{"formula": "Ca2SbH(001) surface", "sg": "P4/nmm", "xc": "DFT (r2SCAN)", "ionization potential [eV]": 3.48}